- gaseous Ru(NMe2)2, name: bis(dimethylamido)ruthenium: binary-encounter-Bethe (BEB) theory on Hartree-Fock orbitals with an ωB97M-V threshold (remark: not checked against measurements; Hartree-Fock's electronic state may differ from DFT's) σ_ion (total, electron impact, 50 eV) 20.2 Å², σ_ion (total, electron impact, 70 eV) 21.5 Å², σ_ion (total, electron impact, 100 eV) 21.0 Å², σ_ion (total, electron impact, 200 eV) 16.9 Å², σ_ion (total, electron impact, 500 eV) 10.0 Å², σ_ion (total, electron impact, 1000 eV) 6.09 Å²
- isolated neutral K–Ir atom pair, lowest-energy state found, zero impact parameter, as a function of c.m. collision energy: scalar-relativistic CCSD(T) (remark: not checked against measurements) turning-point distance for a collision energy of 300 eV 0.846 Å, turning-point distance for a collision energy of 1000 eV 0.617 Å, turning-point distance for a collision energy of 3000 eV 0.4363 Å
- Al (space group Fm-3m), free-standing 0.8 nm thick (100) film, 4 atomic layers: r²SCAN (remark: not checked against measurements) energy ΔE above the bulk crystalline phase (T = 0 K) 0.272 eV/atom, energy relative to bulk, normalised to the nominal surface area (T = 0 K) 1.10 J/m^2
- LaPd2Ge2 (space group I4/mmm), r2SCAN structure: r2SCAN + Boltzmann transport with a constant mean free path (remark: not checked against measurements) three-axis average of the transverse orbital MR at a field-mean free path product of 100 T nm 0.72 %, three-axis average of the transverse orbital MR at a field-mean free path product of 1000 T nm 20 %, orbital Δρ∥/ρ0 averaged over three axes at Bℓ = 100 T·nm 0.23 %, orbital Δρ∥/ρ0 averaged over three axes at Bℓ = 1000 T·nm 7.8 %
- amorphous Al2O3 surface with an OH density of 7.2 nm⁻², reaction [C2H3O2]* + Mo(cht)(CO)3 → [C2H3O2]Mo(cht)(CO)2* + CO (Mo(cht)(CO)3 = tricarbonyl(cycloheptatriene)molybdenum) at a full inhibitor layer of acetic acid (bound by AcOH + OH* → C2H3O2* + H2O; 5.4 per nm²), simulation cell cross-section 1.11 nm²: ωB97M-V//r2SCAN+rVV10 (remark: not checked against measurements; an unconfirmed saddle; one patch of a glass that a learned potential made; the reference layer relaxed to a lower form; the slab has a lower form) transition-state energy relative to the separated reactants 0.95 eV, activation energy Ea referenced to the adsorbed state 1.75 eV
- 4H-carborundum, W at an interstitial site, ground-state configuration in each charge state: HSE06 (remark: not checked against measurements) algebraically smallest eigenvalue of Pij, the elastic dipole tensor, in the 0 charge state (positive if the crystal expands) 6.1 eV, intermediate principal elastic dipole component, charge 0 (sign convention: positive = expansive) 28.8 eV, largest principal value of the elastic dipole tensor in charge state 0 (positive for lattice expansion) 28.8 eV
- Nb5Ni4P4 (space group I4/m, tetragonal), relaxed using the r2SCAN functional: r²SCAN ρ₀λ product along a (constant mean free path approximation) 25.0 ×10⁻¹⁶ Ω m², resistivity–mean free path product for transport along c, constant-λ approximation 20.8 ×10⁻¹⁶ Ω m², ρλ product (constant mean free path, from the direction-averaged conductivity) 23.4 ×10⁻¹⁶ Ω m²
- gaseous iodine pentafluoride (IF5), I atom (bonded to 5 F), one molecule in free space: PBEsol ΔSCF on r2SCAN+rVV10 geometries I 3d5/2 binding energy (referenced to the vacuum level, calibrated to one measured line) 632.91 eV, I 3d5/2 binding energy minus that of I bonded to H in gaseous HI 5.35 eV
- gas-phase reaction CoCl2(PMe3) → CoCl2 + PMe3: CCSD(T)//PBE0-D3(BJ) (remark: a ground state's spin is unsure) BDE_298 122.7 kJ mol⁻¹
- OH-terminated amorphous InGaZnO4 (6.9 OH nm⁻²), C atom (in C3H9Si; bonded to 3 H and Si; one of 3 alike) of reacted SiMe3Cl (split into C3H9Si (on O) and Cl (on In)), surface coverage 0.86 nm⁻²: PBEsol ΔSCF on r2SCAN+rVV10 geometries (remark: its lab check passed, but had no case like this; one small patch, and a learned potential made the glass; the surface is metastable, as it has a lower form; other products may be lower) binding energy Eb of the carbon 1s level with respect to the vacuum level of the surface without adsorbates (calibrated to one measured line) 289.40 eV
- isolated neutral Ca–Se atom pair, lowest-energy electronic solution found, classical scattering integral over the repulsive part of the pair potential, energy as ECM: scalar-relativistic LDA (remark: not checked against measurements) momentum transfer cross-section σmt at a collision energy of 100 eV 3.97 Å², momentum transfer cross-section σmt at a collision energy of 300 eV 2.35 Å², momentum transfer cross-section σmt at a collision energy of 1000 eV 1.15 Å², momentum transfer cross-section σmt at a collision energy of 3000 eV 0.565 Å²
- (2×1) Si(100) with one chlorine atom chemisorbed on each atom of the surface dimers, etch step (*Ge)(*Si)(*SiCl)SiCl + HCl(g) → (*Ge)(*SiCl)SiCl2 + *SiH (HCl breaking the Si-Si back bond; Ge in place of one of the site's Si neighbours), supercell cross-section 1.18 nm²: transition-state theory on rev-vdW-DF2//r2SCAN+rVV10 (remark: r2SCAN+rVV10 missed its lab check on barriers; a higher saddle may lie on the way) log10 of the rate of passage through the TS in s⁻¹ per free site from the gas-phase reactant at 1 Torr and 25 °C -19.7, log10 of the rate of passage through the TS in s⁻¹ per free site from the gas-phase reactant at 1 Torr and 250 °C -10.0, log10 of the rate of passage through the TS in s⁻¹ per free site from the gas-phase reactant at 1 Torr and 600 °C -4.7, log10 of the elementary-step rate constant in s⁻¹ from the adsorbed state at T = 25 °C -13.7